Simulation summary

compound	space group	method	energy relative to the fcc structure [meV/atom]
Kr	Im-3m	SCAN+rVV10	7.99